First-principles data

| compound | symmetry | case | theory | remark | result |
|---|---|---|---|---|---|
| unpassivated Ge(111)-2×2 surface with germanium adatoms | - | reaction NH3(g) → NH2* + H* (dissociative adsorption; NH2 goes to the Ge adatom and H to the Ge rest atom) at an adatom and the nearest rest atom (bare Ge and bare Ge), 1.66 nm² cell | r²SCAN+rVV10 | this method missed its lab check on barriers | E_a (relative to the adsorbed state) 0.81 eV; E_TS relative to separated reactants 0.36 eV; reverse barrier height E_b,rev 0.88 eV |
| bare Au(111) | - | ordered monolayer of the alkyne C6H10 (R-C≡CH → RCC* + ½ H2, R = butyl), 4.58 molecules per nm², 1 per cell | rev-vdW-DF2 | this kind of calculation missed its lab check; without the herringbone reconstruction | height of the monolayer's topmost atom above that of the uncoated surface, excluding hydrogen atoms 6.3 Å |
| surface reaction SiH3OC(CH3)(CHC(CH3)(O))_ads → acac_ads + SiH3_ads on Ir(100) | - | acac: acetylacetonate | RPBE//rev-vdW-DF2 | the path may rise further; it probably has a faster way to split; only an estimate, as no saddle converged; a reactant or product has no intact minimum; further bonds break past the saddle | E_TS relative to the gas-phase reactant 0.21 eV |
| silicon | - | interstitial Li atom next to Au on a lattice site, charge 0, spin 1, about C3v symmetry, nucleus: Si with 4 Si at 2.33 to 2.36 Å, 3.8 Å from the atom with the most spin, mean of 3 alike | HSE06 | the ground state is unsure; the isotropic part lacks core polarization | A_iso(²⁹Si) -7.66 MHz; axial component b of the ²⁹Si hyperfine tensor (A∥ = a + 2b) -1.70 MHz |
| the reaction CHCHCCCHCHCC* → CCHCCCHCHCC* + H* on Rh(100) | - | - | RPBE//rev-vdW-DF2 | - | E_TS − E_IS, with the adsorbed reactant as initial state 0.74 eV |
| polar orthorhombic (Pca21) Hf0.25Zr0.75O2 with Ga on 12.5% of the cation sites and compensating vacancies on 3.12% of the O sites | - | stress-free, one quasi-random Zr21Hf7Ga4O62 cell, uniform polarization reversal with oxygen crossing the cation planes, through Pbcm | r²SCAN+rVV10 | the polar phase is strongly distorted; includes an atom's hop to another site | mean anion travel with respect to the cation sublattice 0.825 Å; path-averaged Z* per anion -2.01 e |
| reaction Mo(CH2CHCH2)Cp(CO)2* + O* → Mo(CH2CHCH2)(CO)2* + cyclo[CH(O)CHCHCHCH]* on Mo(321) precovered with 10.8 O per nm² | - | 1.67 nm² cell | rev-vdW-DF2 | this method missed its lab check on clean surfaces' barriers; the barrier may be far too high, as the path may not begin at the reactant's lowest pose; the clean surface was searched harder than the layer; only an estimate, as no saddle converged; it binds differently on the clean surface; the clean surface's cell may differ in width; the clean surface's value is doubtful | ΔΔE_TS (covered − clean, each vs. gas phase) 6.19 eV |
| gallium nitride | P6_3mc | ordered alloy with Ge substituting for 1 of 8 Ga atoms, wurtzite structure, neutral Ga7GeN8 cell of symmetry P3m1, in tension along [0001], other stresses relaxed | r2SCAN | run without spin, though a magnetic state lies lower at the highest stress | transverse strain ε_⊥ orthogonal to [2-1-10] and the load under an applied tensile strain of 11.9% -1.9 %; transverse strain ε_⊥ orthogonal to [2-1-10] and the load under an applied tensile strain of 12.5% -2.0 %; transverse strain ε_⊥ orthogonal to [2-1-10] and the load under an applied tensile strain of 13.1% -2.0 %; transverse strain ε_⊥ orthogonal to [2-1-10] and the load under an applied tensile strain of 13.8% -2.0 %; transverse strain ε_⊥ orthogonal to [2-1-10] and the load under an applied tensile strain of 14.4% -2.0 %; transverse strain ε_⊥ orthogonal to [2-1-10] and the load under an applied tensile strain of 15% -2.0 % |